Simulation summary

hydroxylated monoclinic HfO2(-111), with 2.3 terminal OH and 2.3 bridging OH per nm², Hf atom (in C12H14Hf; bonded to 10 C, and to 2 O of the surface) of the adsorbed product of the step O-H* + O-Hf(MeCp)2(OMe)* → (O)2Hf(MeCp)2* + MeOH (earlier: Hf(MeCp)2Me(OMe) binds at O-H and loses Me as CH4), coverage 0.76 per nm²
functional: HSE06 ΔSCF on r2SCAN+rVV10 geometries
remark: its lab check passed, but had no case like this; its calibration, in a metal, may not carry over; the product may have lower forms; less sure for a transition metal in a compound
core-level Hf 4f7/2 binding energy (from the vacuum level of the adsorbate-free surface, calibrated to one measured line): 21.21 eV